Computed values

HSE06+D3 predicts that HfS2 (R-3m) (P = 1 GPa) has a ΔV/V_0 of -3.942 %.